DFT results

Compound & Symmetry & Theory & Result \\
\hline
cubic Cs₂CuI₆Sc & Fm3̄m & r2SCAN+rVV10 & crystal density 4.98 g/cm^3; atomization energy per atom 3.16 eV atom⁻¹ \\
NaMgPO4 & P21/c & r2SCAN+rVV10 & net magnetic moment μ 0.0 μ_B/atom \\